Calculated properties

[r²SCAN] GeNb3Ru4 (space group #166): Nb 4d contribution to N(E_F) in states per eV per Nb atom = 0.88, Ru 4d contribution to N(E_F) in states per eV per Ru atom = 0.67, Ge 4s contribution to N(E_F) in states per eV per Ge atom = 0.046, Ge 4p contribution to N(E_F) in states per eV per Ge atom = 0.12